DFT results

Crystal	Symmetry	Theory	Remark	Result
C8H12Cd2O11	P-1, #2	r2SCAN+rVV10	-	electron DOS effective mass 5.9 m₀; effective density of states for electrons at T = 300 K 3.6e+20 cm^-3; energy distance from the lowest conduction band to the next 0.00 eV; valence-band hole effective mass 5.9 m₀; hole density-of-states effective mass 5.9 m₀; effective density of states at the valence band edge at 300 K 3.6e+20 cm^-3
V2ZnC MAX phase	-	r²SCAN	metallic, and in good metals electrons carry most of the heat	κ_el at 300 K from the Wiedemann–Franz relation 13 W/mK; K/G 1.60; longitudinal speed of sound 7.14 km s⁻¹; v_t 4.17 km s⁻¹; Debye velocity 4.63 km s⁻¹; θ_Debye 605 K; κ_L,min 1.7 W/mK